{"compound": "Mn₅AgAs₂", "space_group": "P2/c, #13", "method": "r2SCAN+rVV10", "maximum local magnetic moment [Bohr magnetons]": 4.08, "μ0M [T]": 0.00, "Fermi-level spin polarization magnitude [%]": 0.00, "energy of the lowest non-ferromagnetic order relative to the ferromagnetic state [meV per magnetic atom]": -135}
{"compound": "YFe₂RuB₂", "space_group": "R-3m, #166", "method": "r²SCAN", "maximum local magnetic moment [Bohr magnetons]": 2.13, "μ0M [T]": 0.65, "Fermi-level spin polarization magnitude [%]": 43, "energy of the lowest non-ferromagnetic order relative to the ferromagnetic state [meV per magnetic atom]": 15}
{"compound": "Ir₂VO₇", "space_group": "Immm, #71", "method": "r2SCAN+rVV10", "remark": "the magnetic order is undecided", "maximum local magnetic moment [Bohr magnetons]": 0.17, "μ0M [T]": 0.04, "Fermi-level spin polarization magnitude [%]": 36, "energy of the lowest non-ferromagnetic order relative to the ferromagnetic state [meV per magnetic atom]": 4}
{"compound": "Mg₂In₃CrS₈", "space_group": "R-3m, #166", "method": "r²SCAN", "maximum local magnetic moment [Bohr magnetons]": 2.82, "μ0M [T]": 0.00, "energy of the lowest non-ferromagnetic order relative to the ferromagnetic state [meV per magnetic atom]": -5}
{"compound": "Cu₂TiO₅", "space_group": "Cmcm, #63", "method": "r2SCAN+U", "maximum local magnetic moment [Bohr magnetons]": 0.93, "μ0M [T]": 0.00, "energy of the lowest non-ferromagnetic order relative to the ferromagnetic state [meV per magnetic atom]": -80}
{"compound": "LaCr3As3", "space_group": "P21/m", "method": "r2SCAN+rVV10", "maximum local magnetic moment [Bohr magnetons]": 3.11, "μ0M [T]": 0.00, "Fermi-level spin polarization magnitude [%]": 0.00}
{"compound": "Ba₄Mn₂TiSnO₁₁", "space_group": "P4₂/mmc, #131", "method": "r²SCAN", "maximum local magnetic moment [Bohr magnetons]": 3.23, "μ0M [T]": 0.00, "energy of the lowest non-ferromagnetic order relative to the ferromagnetic state [meV per magnetic atom]": -13}
{"compound": "Co₂IrBi", "space_group": "P2₁/m, #11", "method": "r2SCAN+rVV10", "remark": "the magnetic order is undecided", "maximum local magnetic moment [Bohr magnetons]": 2.09, "μ0M [T]": 0.75, "Fermi-level spin polarization magnitude [%]": 29}
{"compound": "CrNbSe₄", "space_group": "P3m1, #156", "method": "r2SCAN+rVV10", "remark": "the magnetic order is undecided", "maximum local magnetic moment [Bohr magnetons]": 2.67, "μ0M [T]": 0.00, "Fermi-level spin polarization magnitude [%]": 0.00, "energy of the lowest non-ferromagnetic order relative to the ferromagnetic state [meV per magnetic atom]": 0.0}
{"compound": "CrFe₂P₃", "space_group": "P2₁/c, #14", "method": "r²SCAN", "maximum local magnetic moment [Bohr magnetons]": 1.91, "μ0M [T]": 0.00, "Fermi-level spin polarization magnitude [%]": 0.00, "energy of the lowest non-ferromagnetic order relative to the ferromagnetic state [meV per magnetic atom]": -26}
{"compound": "BaNi2Cl6", "space_group": "P-1", "method": "r2SCAN+U", "remark": "the magnetic order is undecided", "maximum local magnetic moment [Bohr magnetons]": 1.68, "μ0M [T]": 0.15, "energy of the lowest non-ferromagnetic order relative to the ferromagnetic state [meV per magnetic atom]": 0.0}
{"compound": "V₂Pd₄Au", "space_group": "C2/m, #12", "method": "r²SCAN", "maximum local magnetic moment [Bohr magnetons]": 1.77, "μ0M [T]": 0.00, "Fermi-level spin polarization magnitude [%]": 0.00, "energy of the lowest non-ferromagnetic order relative to the ferromagnetic state [meV per magnetic atom]": -98}